Computed values

Bi4TeSe2 in R-3m by r2SCAN+D4 => compression modulus 35 GPa